DFT results

HSE06 on r2SCAN geometries run on non-crystalline InGaZnO4, O atom (bonded to 1 Ga and 3 Zn; to 1 Ga and 2 Zn without the defect; 3.09 Å from the defect) at an O vacancy holding two H (charge 0; as two H on metals; the missing O was bonded to 2 Ga and 1 Zn; nearest metals Ga at 1.9 Å, Zn at 2.1 Å, Ga at 2.5 Å, Ga at 3.1 Å and Zn at 3.4 Å) (remark: such values missed their lab check; a learned potential made the glass) finished: ¹⁷O quadrupole coupling C_Q (eQV_zz/h) = 3.47 MHz
r²SCAN run on non-crystalline In–Ga–Zn oxide with [In]:[Ga]:[Zn] = 1:1:2, O atom (bonded to 2 In and 1 Zn; to 3 In and 1 Zn without the defect; 3.18 Å from the defect) at interstitial H (charge -1; as H on metal; nearest metals Ga at 1.6 Å, Zn at 2.1 Å, Zn at 3.0 Å, In at 3.2 Å and Zn at 3.3 Å) (remark: such values missed their lab check; a learned potential made the glass; usually not the lowest form at this charge; includes a lasting rearrangement of the glass) finished: ¹⁷O quadrupole coupling C_Q (eQV_zz/h) = 3.86 MHz, quadrupolar asymmetry parameter ηQ = 0.47
LAK on r2SCAN geometries run on non-crystalline In–Ga–Zn oxide with [In]:[Ga]:[Zn] = 2:1:1, O atom (bonded to 1 In, 1 Ga and 1 Zn; to 2 In and 1 Ga without the defect; 3.81 Å from the defect) at an O vacancy holding one H (charge -1; as H on metal; the missing O was bonded to 3 In and 1 Zn; nearest metals Zn at 1.8 Å, In at 2.2 Å, In at 2.7 Å, In at 2.8 Å and In at 3.4 Å) (remark: such values missed their lab check; a learned potential made the glass; it may ionize in a larger cell; metals trap two of the electrons, and in HSE06 such forms are almost never as stable as charge +1; the sign means little, as η is near 1) finished: ¹⁷O quadrupole coupling C_Q (eQV_zz/h) = 3.37 MHz
LAK on r2SCAN geometries run on non-crystalline In-Ga oxide of metal composition In:Ga = 1:1, O atom (bonded to 1 In and 2 Ga at 1.82 to 2.16 Å) (the lower in coupling of 2 such), quenched structure 1, no defects (remark: such values missed their lab check; a learned potential made the glass) finished: ¹⁷O quadrupole coupling C_Q (eQV_zz/h) = 4.44 MHz